Simulation summary

formula	case	functional	remark	nuclear quadrupole coupling constant C_Q of ¹⁷O [MHz]
amorphous InGaZnO4 of low density (4.75 g/cm³)	O atom (bonded to 2 In and 1 Zn; 2.96 Å from the defect) at an O vacancy (charge +2; the missing O was bonded to 2 In and 1 Ga; nearest metals Ga at 2.0 Å, In at 2.4 Å, Zn at 2.8 Å, Ga at 2.8 Å and In at 2.8 Å)	HSE06 on r²SCAN geometries	such values missed their lab check; a learned potential made the glass; includes a lasting rearrangement of the glass	4.66